{"formula": "Y2RuRhZn", "sg": "Imm2", "xc": "DFT-r2SCAN", "average interband contribution to Im(ε) in the 800–2500 nm range": 37}